Calculated properties

Within r2SCAN, an isolated 1.08 nm thick (0001) slab of Os (space group P63/mmc) (5 atomic planes, ordered array of 7.7 Cl adatoms per nm² on the upper surface, at 300 K, current flow in the [11-20] direction, resolved by projecting onto atom-centered spheres) (remark: the adsorbed atoms are so close that they probably repel and overlap) is found to have a fraction of the ballistic conductance carried by the adsorbed Cl atoms of 2.2 %, a layer-resolved ballistic conductance fraction (layer 1 from the top) of 23.6 %, a layer-resolved ballistic conductance fraction (layer 2 from the top) of 15.2 %, a layer-resolved ballistic conductance fraction (layer 3 from the top) of 16.3 %, a layer-resolved ballistic conductance fraction (layer 4 from the top) of 17.4 % and a layer-resolved ballistic conductance fraction (layer 5 from the top) of 25.3 %.

Ti on Sn's site in rutile SnO2 (space group P42/mnm) (net spin 1 μB at charge +1 and 0 μB at charge 0) was studied in HISS, where its ΔQ in the one-dimensional configuration coordinate diagram (+1/0) equals 3.27 amu^½ Å and its maximum ionic displacement between the +1 and 0 charge states equals 0.24 angstrom.

Within rev-vdW-DF2//r²SCAN+rVV10, acetic acid adsorbed on α-cristobalite SiO2(101) with 4.9 Cl per nm² (molecular adsorbate, areal density 0.61 nm⁻²) (remark: not checked against measurements) is found to have an adsorption energy E_ads (negative = exothermic) of -0.35 eV.

Within HSE06 on r²SCAN geometries, an In atom (bonded to 5 O; to 6 O without the defect; 2.31 Å from the defect) at an O vacancy (charge +2; the missing O was bonded to 2 In and 1 Ga; nearest metals Ga at 2.0 Å, In at 2.3 Å, In at 2.5 Å, Ga at 2.7 Å and In at 3.0 Å) in amorphous In-Ga oxide (In:Ga = 2:1) (remark: such values missed their lab check, which had only other elements; a learned potential made the glass; the sign means little, as η is near 1) is found to have an indium-115 quadrupolar coupling C_Q of 205 MHz.

A surface Ta atom (bonded to 3 N, and to O and 2 C of the adsorbate; 0.1 Å above the adsorbate-free surface's top heavy atom) beside reacted Mo(CO)6 (split into C5MoO5 (on Ta) and CO (on Ta)) on bare θ-TaN(0001), ending in Ta (coverage 1.12 × 10¹⁴ cm⁻²) was studied in RPBE ΔSCF on r²SCAN+rVV10 geometries (remark: its lab check passed, but had no case like this; the surface is metastable, as it has a lower form; its calibration, in a metal, may not carry over; other products may be lower), where its Ta 4f7/2 core-level binding energy (CLBE, Fermi-level reference, aligned to one measured peak) equals 23.44 eV.

Within rev-vdW-DF2, the reaction CF2O* → CFO* + F* on Ir(100) (remark: this method missed its lab check) is found to have a forward activation barrier from the adsorbed reactant of 0.05 eV and an ETS − E(gas-phase reactant) of -0.61 eV.

Within ωB97X-V, the transition state of the gas-phase ligand exchange W((CH3)3CN)2(N(CH3)2)2 + AlH3 → WH((CH3)3CN)2(N(CH3)2) + AlH2(N(CH3)2) (reaction step 2 of 2 on the singlet potential energy surface) is found to have a d(Al–N) for the bond formed by the reaction of 1.91 angstrom and a MBO(Al–N) for the bond formed during the reaction of 0.74.

Within HISS, an As vacancy near the interface of Al2O3 on As-terminated GaAs(001) (0.7 Å into the GaAs from interface 1, the upper As-terminated (001) face of GaAs against Al2O3, at a site bonded to 2 Al + 2 Ga, Fermi level at the VBM of GaAs, against grey As) (remark: one site in one model; the defect moves or rebonds away from this site; includes a wider rearrangement of the stack; not checked against measurements) is found to have an E^f (q = +1) of 3.01 eV and an E^f (q = 0) of 3.20 eV.

Within ωB97X-D3(BJ), the transition state of the gas-phase protolysis Ti(CH3)2Cp2 + HCl → Ti(CH3)Cp2Cl + CH4 (singlet pathway) is found to have a magnitude of the imaginary vibrational frequency of 1039 cm⁻¹ and a Hirshfeld charge of the first reactant fragment of 0.26 e.

Within r²SCAN+rVV10, a single W adatom on Al(111) with Ag in a quarter of its top layer (remark: a lower site may have been missed; the adatom is metastable, as it's lower once it enters or rearranges the surface; functionals disagree on its spin; the added element's arrangement is assumed) is found to have a nearest-neighbor Al distance at the lowest-energy site of 2.52 angstrom, a height h at the preferred adsorption site, above the top atom of the clean surface of 1.81 angstrom and an adatom spin moment magnitude (Hirshfeld) at the preferred adsorption site of 2.87 μB.

Within PBEsol, cubic rocksalt (B1) AlN with beryllium and titanium substituting 25% and 25% of the cations, respectively (fully relaxed Al24Be12Ti12N48 supercell, one special quasi-random structure) (remark: the same calculation in r2SCAN+rVV10 missed its lab check) is found to have an energy above the wurtzite phase of 127.7 meV per formula unit.

P-site C in the core of the 30° P-core Shockley partial in InP (space group F-43m) (Burgers vector 1/6⟨112⟩, line along ⟨110⟩, glide plane (111), core structure: glide set, with its core atoms paired along the line, one defect per 16.7 Å of line) was studied in HSE06 on r²SCAN geometries (remark: the same calculation in r2SCAN missed its lab check in Si; includes the potential of a charged line, which depends on the cell), where its binding energy to the dislocation in charge state -1 (positive = attractive) equals 0.40 eV.

A surface Mo atom (bonded to 10 Mo, and to 2 C of the adsorbate; 0.1 Å above the adsorbate-free surface's top heavy atom; one of 2 alike) beside intact adsorbed (benzene)(1,3-cyclohexadiene)ruthenium on adsorbate-free Mo(110) (coverage 0.89 × 10¹⁴ cm⁻²) was studied in r²SCAN+rVV10 (remark: partly dissociated, with a bond stretched by over 18%), where its minimum Mo–Mo bond length equals 2.66 angstrom, its d_max(Mo–Mo) equals 3.18 angstrom, its length of the shortest molybdenum–carbon bond to the adsorbate equals 2.25 angstrom and its largest Mo(surface)–C(adsorbate) bond distance equals 2.45 angstrom.

Antisite silicon on the hafnium sublattice next to antisite silicon on the hafnium sublattice in HfSiO4 (space group I41/amd) (charge +1, spin 1/2, about C1 symmetry, nucleus: Hf with 8 O at 2.07 to 2.30 Å, 4.23 Å from the atom with the most spin) was studied in HSE06, where its spin-up minus spin-down electron count in the atom's Voronoi cell equals 0.000 electrons.

Palladium on the aluminum site in ScAl7N8 (space group Cm) (ordered alloy, Wyckoff position 2a, coordinated by 4 N at an average distance of 1.91 Å) was studied in r2SCAN (remark: the spin is unsure), where its μ_Pd in the PAW sphere at defect charge state q = -2 equals 0.60 μB.

C on Al's site next to a vacancy of O in α-Al2O3 (space group R-3c) (net spin 1 μB at charge +2 and 0 μB at charge +1) was studied in HSE06 (remark: one charge is never the lowest (negative U); a lower electronic state was found; such energies were too low in their lab check), where its vertical transition energy for radiative electron capture, initial charge state +2 equals 2.16 eV, its vertical photoionization energy for electron emission from charge state +1 equals 7.86 eV, its photon energy of vertical emission on hole capture at charge +1, if radiative equals 0.25 eV and its E_abs for hole photoemission to the valence band from q = +2 (vertical) equals 5.95 eV.

An O atom (bonded to 2 Ga; 3.42 Å from the defect) at an O vacancy with one H 2.2 Å away (charge -1; as H on metal; the missing O was bonded to 2 Ga and 1 Zn; the metals nearest to the vacant site are Ga at 1.2 Å, Zn at 1.9 Å, Ga at 2.4 Å, Ga at 2.7 Å and Zn at 3.1 Å) in amorphous Ga-Zn oxide (Ga:Zn = 2:1) was studied in r2SCAN (remark: not checked against measurements; a learned potential made the glass; metals trap two of the electrons; without the cell's charged background, about 0.2 eV higher per unit of positive charge; with the core hole its sign may differ), where its initial-state O 1s core-level binding energy shift relative to the O average in the defect-free film equals -0.47 eV and its initial-state oxygen 1s core-electron binding energy minus that of the same atom without the defect equals -0.06 eV.

Within HSE06-D3(BJ)//r²SCAN+rVV10, the etch step (*Ge)2(*GeH)GeH + H2O(g) + H2O(g) → (*Ge)2GeH(OH) + *GeH2 + H2O(g) (H2O breaking the Ge-Ge dimer bond, with a second H2O as the proton's relay) on Ge(100)-(2×1), with one H on each dimer atom (1.28 nm² cell) (remark: not checked against measurements) is found to have an energy of co-adsorption of both molecules prior to reaction (exothermic negative) of -0.60 eV.

the aqueous equilibrium [Pt(NO3)(H2O)3]⁺ + NO3⁻ ⇌ [Pt(NO3)2(H2O)2] + H2O (ligand, in any protonation state: nitrate) was studied in r²SCAN-D4/SMD//B3LYP-D4 with 12 explicit outer waters (remark: the same calculation in ωB97M-V/SMD missed its lab check; the method's mean absolute error on like measurements is 2.9 log units), where its log₁₀ K_bind (25 °C) equals -2.0.

Within binary-encounter-Bethe (BEB) theory on G0W0 levels//ωB97X-D3(BJ), gaseous Si(NMe2)3(OH) (name: tris(dimethylamino)(hydroxy)silane) (remark: not checked against measurements) is found to have a total cross section for ionization by electron impact at 70 eV of 31.0 Å², a total cross section for ionization by electron impact at 100 eV of 30.2 Å², a total cross section for ionization by electron impact at 200 eV of 24.0 Å², a total cross section for ionization by electron impact at 500 eV of 14.1 Å² and a total cross section for ionization by electron impact at 1000 eV of 8.54 Å².

The reaction 1/2 Cl2(g) → Cl(surface) on silicon (111) surface, initially bare with a (2×2) adatom and rest-atom structure, with 7.8 × 10¹⁴ Cl atoms/cm² adsorbed (lateral cell area of 1.53 nm²) was studied in RPBE//r²SCAN+rVV10 (remark: r2SCAN+rVV10 missed its lab check on metals; a rebuilt layer, which a real surface needn't reach), where its average reaction energy from zero to this coverage equals -2.20 eV and its mean energy of reaction for raising the coverage from 5.2 per nm² to this value equals -2.10 eV.

Within r2SCAN, an O atom (bonded to 3 In and 1 Zn; 2.53 Å from the defect) at interstitial H (charge -1; as a hydroxyl; nearest metals Zn at 2.4 Å, In at 2.6 Å, Ga at 2.6 Å, In at 2.7 Å and In at 2.9 Å) in amorphous In-Ga-Zn oxide (In:Ga:Zn = 3:1:1) (remark: such values missed their lab check; a learned potential made the glass; metals trap two of the electrons, and in HSE06 such forms are almost never as stable as charge +1; includes a lasting rearrangement of the glass) is found to have a NQCC C_Q for ¹⁷O of -2.24 MHz and a quadrupolar asymmetry parameter ηQ of 0.57.

Within optB88-vdW//rev-vdW-DF2, the reaction Rh(acac)(cod)* + O* → Rh(cyclo[CH2CH2CHCHCH2CHCHCH])(acac)* + OH* on Rh(211) precovered with 7.9 O per nm² (1.78 nm² cell, acac: acetylacetonate, cod: 1,5-cyclooctadiene) (remark: the same calculation in rev-vdW-DF2 missed its lab check on clean surfaces' barriers; the layer rearranges into a higher form than its reference, and a lower one may exist; the clean surface was searched harder than the layer; it binds differently on the clean surface; the clean surface's cell may differ in width) is found to have a ΔΔE_TS (covered − clean, each vs. gas phase) of 2.68 eV.

Within ωB97X-D3(BJ), gaseous Ti(N(CH3)2)3I is found to have a dipole moment μ of 4.32 D.

Cobalt at an interstitial site in alpha-CaF2 was studied in r2SCAN, where its nearest-neighbour Co–F distance, charge state +3 equals 2.04 angstrom, its nearest-neighbour Co–F distance, charge state +2 equals 2.17 angstrom, its nearest-neighbour Co–F distance, charge state +1 equals 2.22 angstrom, its nearest-neighbour Co–F distance, charge state 0 equals 2.43 angstrom, its nearest-neighbour Co–F distance, charge state -1 equals 2.02 angstrom and its nearest-neighbour Co–F distance, charge state -2 equals 2.01 angstrom.

Hydrogen on the carbon site in beta-SiC (charge state +1, H relaxed off-center, resembling an interstitial–vacancy pair) was studied in r²SCAN + T-matrix (remark: not checked against measurements; the defect's scattering is probably a little low; a charged defect's resonance can depend on the cell's size), where its ν_res, lowest resonant scattering frequency of phonons, sharp or broad, from phase shifts equals 4.8 THz.

(V_As + H) near the interface of cation-terminated In0.5Ga0.5As(001) with overlying Al2O3 (distance into In0.5Ga0.5As from interface 1: 4.9 Å (upper cation-terminated (001) face of In0.5Ga0.5As, Al2O3 overlayer)) was studied in r2SCAN (remark: one site in one model; includes a wider rearrangement of the stack; not checked against measurements), where its dissociation energy for release of a free H atom, defect charge q = +1 in both initial and final states equals 2.18 eV, its dissociation energy for release of a free H atom, defect charge q = 0 in both initial and final states equals 2.93 eV, its binding energy relative to an isolated H atom (positive if bound) with the Fermi level at the valence band maximum of In0.5Ga0.5As equals 2.42 eV, its Eb vs. free H atom (EF = Ev + Eg/2 in In0.5Ga0.5As, > 0 if bound) equals 2.48 eV and its binding energy with respect to free atomic hydrogen for a Fermi level at the In0.5Ga0.5As conduction-band edge (positive means favourable) equals 2.58 eV.

a 2-atom Zn cluster on TiN(111), with a full layer of NH in the places of the next N (lowest form found, unreacted with the surface) was studied in PBEsol (remark: the same calculation in r2SCAN+rVV10 missed its lab check; an idealized termination), where its binding energy per atom relative to isolated adatoms (positive = bound) equals 0.08 eV, its energy required to detach a single atom from the cluster onto the bare surface as an isolated adatom equals 0.15 eV, its ΔE per atom relative to bulk metal equals 1.37 eV and its binding energy per atom relative to free atoms (positive = bound) equals 0.21 eV.

An O atom (bonded to 3 Al at 1.76 to 2.08 Å; 4.8 Å from the defect's centre; 3.5 Å into the amorphous Al2O3 from the other interface) at an O vacancy (charge 0; 5.4 Å into the amorphous Al2O3 from the interface) in a stack of amorphous Al2O3 film on a β-Ga2O3(-201) substrate was studied in PBEsol ΔSCF on HSE06 geometries (remark: atoms' shifts narrowly missed their lab check; one small model of the interface; the glass has partly ordered; includes this model's interface dipole), where its core-level O 1s binding-energy shift relative to the mean line inside the β-Ga2O3 without the defect equals -0.17 eV, its initial-state part of the O 1s shift (relative to the mean line inside the β-Ga2O3 without the defect) equals -1.03 eV and its final-state (screening) part of the O 1s shift (relative to the mean line inside the β-Ga2O3 without the defect) equals 0.86 eV.

Within RPBE//r²SCAN+rVV10, the reaction N-GaMe2* + N2H4 → N-GaMe(NHNH2)* + CH4 (co-reactant's ligand exchange; following N-H* + GaMe3 → N-GaMe2* + CH4; the grafted Ga is bonded to one N and one NH2 of the surface) on GaN(10-10), with one NH2 on each top Ga and one H on each top N (0.99 nm² cell) (remark: r2SCAN+rVV10 missed its lab check on barriers) is found to have a reaction barrier with respect to the adsorbed initial state of 1.72 eV, a transition-state energy relative to the separated reactants of 1.83 eV, a reverse activation barrier Ea,r with respect to the adsorbed products of 2.22 eV and an overall Ea (max. rise from any state to a later state, incl. desorption) of 1.83 eV.

Within r2SCAN, an In atom (bonded to 5 O; 3.33 Å from the defect) at interstitial H (charge +1; as a hydroxyl; nearest metals In at 2.5 Å, In at 2.6 Å, In at 2.7 Å, In at 2.8 Å and Zn at 2.9 Å) in amorphous In-Zn-O with In:Zn = 5:1 (remark: such values missed their lab check, which had only other elements; a learned potential made the glass) is found to have an indium-115 quadrupolar coupling C_Q of 119 MHz and a quadrupolar asymmetry parameter ηQ of 0.81.

The reaction O-H* + SiH(NMe2)3 → O-SiH(NMe2)2* + HNMe2 (first ligand exchange) on hydroxylated monoclinic HfO2(001), with 7.6 bridging OH per nm² (periodic cell with a 1.06 nm² cross section) was studied in HSE06-D3(BJ)//r²SCAN+rVV10 (remark: not checked against measurements), where its reactant Ead (negative for exothermic adsorption) equals -1.24 eV, its net energy change from isolated reactants to isolated products equals 0.03 eV, its net energy change from isolated reactants to isolated products at the most favorable site examined equals -1.50 eV, its ΔE (separated reactants → adsorbed products, before desorption) equals -1.22 eV and its desorption energy of the gas-phase product equals 1.25 eV.